According to r²SCAN, VWRh6 (#187) has a density of states within about 0.4 eV of the Fermi energy of 0.678 states/eV per atom.